DFT results

compound & symmetry & system & theory & avg. NN distance r$_{NN}$ [angstrom] & minimum first-shell distance around Ge [angstrom] & longest Ge bond length in the first coordination shell [angstrom] \\
\hline
α-quartz GeO2 & P3121 & +6.75% shear strain between [1-100] and [11-20] & DFT-r2SCAN & 1.743 & 1.740 & 1.751 \\